With r2SCAN ΔSCF on r2SCAN+rVV10 geometries, we obtain for an As atom (bonded to 3 H, and to Zr of the surface) of intact adsorbed AsH3 on ZrO2(-111) (monoclinic, hydroxylated, bridging OH at 4.5 nm⁻²) (coverage 0.75 × 10¹⁴ cm⁻²) (remark: its lab check passed, but had no case like this; its calibration, in a metal, may not carry over) an As 3d5/2 binding energy (referenced to the vacuum level of the adsorbate-free surface, calibrated to one measured line) of 47.99 eV.